Simulation summary

crystal  space group  case  method  remark  substitution energy E_sub [eV]
ordered In0.25Ga0.75S  R3m  Zn_{Ga} (site 1 of 3), 1-in-12 replacement  DFT (LDA)  doubtful: it includes the strain energy of another functional's geometry  0.73
A15 Ta3Au  -  Mn_{Au}, 1-in-8 replacement  DFT (r2SCAN)  -  -0.14
Cu3AsS4  P-43m  Si_{S}, 1-in-16 replacement  SevenNet-l3i5 (machine-learned potential)  -  1.00
Sr4Ti4O11  Pmm2  P_{O} (site 1 of 5), 1-in-22 replacement  DFT (r2SCAN)  doubtful  5.76
Mg4IrPtSn2  P-6m2  Mn_{Ir}, 1-in-4 replacement  DFT (PBEsol)  doubtful  2.34
C38-type MnAlGe  -  As_{Al}, 1-in-8 replacement  DFT (r2SCAN)  -  1.22
θ-TaN  -  As_{Ta}, 1-in-18 replacement  BEEF-vdW  doubtful: it includes the strain energy of another functional's geometry  4.88
CaSc2Pt3  P4/mmm  Sr_{Ca}, 1-in-4 replacement  r2SCAN+SOC  doubtful: it includes the strain energy of another functional's geometry  0.48
YbAl2  Fd-3m  Cd substituting for Al, 1 in 16  DFT (LDA)  doubtful: it includes the strain energy of another functional's geometry  0.14
Ga7P2As4Sb  R3m  Si substituting for Ga (site 3 of 7), 1 in 21  MACE-MPA-0+D3(BJ) (machine-learned potential)  -  0.47
Ta2V3Rh  P6_3/mmc  Ti_{Ta}, 1-in-12 replacement  hybrid DFT (HSE06)  -  0.09
InBi  P-6m2  Ge_{In}, 1-in-18 replacement  hybrid DFT (HSE06)  doubtful  0.56
Sc6As2Te3Se  P-1  I_{Te} (site 1 of 2), 1-in-9 replacement  DFT (PBEsol)  -  0.60
CaY2Cu2Al7  R-3m  Cd_{Al} (6-fold site), 1-in-28 replacement  DFT (r2SCAN)  -  0.60
Hg2Zn2S3Se  Cm  Br_{Se}, 1-in-4 replacement  PET-OMat-S (machine-learned potential)  -  -0.06
SnGe11  P31m  Si substituting for Ge (site 3 of 5), 1 in 66  DFT (r2SCAN)  -  0.11